[r2SCAN-D4/SMD//B3LYP-D4 with no outer waters] [MoO3(C6H4O2)]²⁻(aq) + C6H6O2(aq) ⇌ [MoO2(C6H4O2)2]²⁻(aq) + H2O, ligand, in any protonation state: catecholate (remark: not checked against measurements, and ωB97M-V/SMD's mean absolute error on binding constants is 9.3 log units): decimal logarithm of the equilibrium constant K at 25 °C = 5.2